DFT results

Hf2NiCu (Amm2), +1.6% biaxial strain in the (010) plane, other dimensions held; WC; mean magnitude of the group velocity on the Fermi surface 2.101 10⁵ m/s; strain-induced change in total energy 9.972 meV/atom; average of the two in-plane principal stresses (tension taken as positive) 5.803 GPa
MnCoPdNi (Pmmm, No. 47), (001) plane strained biaxially by +1%, remaining dimensions unchanged; PBEsol (remark: doubtful); mean magnitude of the group velocity on the Fermi surface 2.425 10⁵ m/s
BaAu$_2$ (P6/mmm, No. 191); LDA; mean magnitude of the group velocity on the Fermi surface 6.497 10⁵ m/s
Zr2AsO (R-3m), at 7.5 GPa; LDA; mean magnitude of the group velocity on the Fermi surface 4.818 10⁵ m/s
MnTe (P6$_3$/mmc, No. 194); PBEsol; mean magnitude of the group velocity on the Fermi surface 3.146 10⁵ m/s; largest on-site spin moment 3.744 μ_B; vs experimental value: ordered moment 5 μB (NiAs type, for Mn)
MoFeNi$_2$ (P4/mmm, No. 123); r²SCAN (remark: doubtful); mean magnitude of the group velocity on the Fermi surface 3.559 10⁵ m/s; spin polarization near the Fermi level -17.49 %
TiSi (P4/nmm); r²SCAN (remark: doubtful); mean magnitude of the group velocity on the Fermi surface 2.911 10⁵ m/s
AlZn (Pmma, No. 51); PBE (remark: doubtful); mean magnitude of the group velocity on the Fermi surface 12.60 10⁵ m/s
Cd$_2$Bi (Fmmm, No. 69); PBE (remark: doubtful); mean magnitude of the group velocity on the Fermi surface 9.589 10⁵ m/s
HfSi (Fm-3m); optB88-vdW (remark: doubtful); mean magnitude of the group velocity on the Fermi surface 4.232 10⁵ m/s
TiS$_2$ (P$\bar{3}$m1, No. 164), (0001) biaxial strain, ε = +3%; LDA (VWN); mean magnitude of the group velocity on the Fermi surface 2.856 10⁵ m/s
L12 PdCu$_3$ (Pm$\bar{3}$m, No. 221); PBEsol (remark: doubtful); mean magnitude of the group velocity on the Fermi surface 6.179 10⁵ m/s
half-Heusler NbCoSb (F-43m), +1.6% biaxial strain in the (001) plane; PBEsol; mean magnitude of the group velocity on the Fermi surface 2.021 10⁵ m/s; strain-induced change in total energy 8.086 meV/atom; average of the two in-plane principal stresses (tension taken as positive) 4.729 GPa
WC (P6$_3$mc, No. 186), lattice fixed to that of WN; PBE; mean magnitude of the group velocity on the Fermi surface 3.837 10⁵ m/s
LiBi (P4/mmm, No. 123); r²SCAN; mean magnitude of the group velocity on the Fermi surface 13.84 10⁵ m/s
InGa (Pm$\bar{3}$m, No. 221); LDA (remark: doubtful); mean magnitude of the group velocity on the Fermi surface 14.76 10⁵ m/s
RuCoNiAl (F-43m); r²SCAN; mean magnitude of the group velocity on the Fermi surface 2.502 10⁵ m/s; largest on-site spin moment 1.608 μ_B
face-centered cubic Cd; r²SCAN (remark: doubtful); mean magnitude of the group velocity on the Fermi surface 15.04 10⁵ m/s; ΔE vs. HCP 28.41 meV/atom
L11 CuPt; LDA; mean magnitude of the group velocity on the Fermi surface 7.548 10⁵ m/s
CdAg2Sn (F-43m); PBE; mean magnitude of the group velocity on the Fermi surface 9.677 10⁵ m/s
SbTe (P63/mmc); PBE+D3(BJ); mean magnitude of the group velocity on the Fermi surface 5.143 10⁵ m/s; E − E(P$\bar{3}$m1) 389.7 meV/atom
HfZrN2 (P-6m2), +2.4% uniaxial strain along [0001]; r²SCAN (remark: doubtful); mean magnitude of the group velocity on the Fermi surface 5.664 10⁵ m/s
MgGePBi (R3m, No. 160); r²SCAN; mean magnitude of the group velocity on the Fermi surface 7.759 10⁵ m/s
AuSn$_2$ (Fm$\bar{3}$m, No. 225); PBEsol (remark: doubtful); mean magnitude of the group velocity on the Fermi surface 9.601 10⁵ m/s